PtC6N4H12Cl2 (P-1) by r²SCAN+rVV10 → electron density-of-states effective mass 10 m₀, effective density of states in the conduction band at 300 K 8.2e+20 cm⁻³, energy separation to the next conduction band 0.39 eV, effective mass of a hole (m*h) 3.1 m₀, mh* (DOS) 7.3 m₀, effective valence band density of states (300 K) 4.9e+20 cm⁻³
Ca4IrGa (C2/c) by DFT-r2SCAN → electric field gradient Vzz at Ga 6.10 ×10²¹ V/m², η of the EFG at Ga 0.81, magnitude of the Ga quadrupole coupling constant 25.2 MHz, highest pure quadrupole resonance frequency of gallium 13.9 MHz
Zn5CuPt6 (Immm) by DFT-r2SCAN → avg. Im ε_inter for λ from 800 to 2500 nm 18
Yb6BaSi7O24 (P2_1/m) by DFT-HSE06 → theoretical band gap 4.8 eV